HSE06 on r²SCAN geometries predicts that a Zn atom (bonded to 4 O at 1.92 to 2.04 Å) in a-In–Ga–Zn–O with cation ratio In:Ga:Zn = 3:2:1 (non-defective cell, melt-quench realization 7) (remark: such values missed their lab check; a learned potential made the glass) has a ⁶⁷Zn quadrupole coupling C_Q (eQV_zz/h) of 25.2 MHz.

LAK on r²SCAN geometries gives an O atom (bonded to 3 In; to 3 In and 1 Ga without the defect; 2.46 Å from the defect) at an O vacancy (charge +2; the missing O was bonded to 4 In; nearest metals In at 2.5 Å, In at 2.6 Å, In at 2.7 Å, In at 2.8 Å and Ga at 2.9 Å) in non-crystalline In-Ga oxide of metal composition In:Ga = 3:1 (remark: such values missed their lab check; a learned potential made the glass) a NQCC C_Q for ¹⁷O of 5.01 MHz.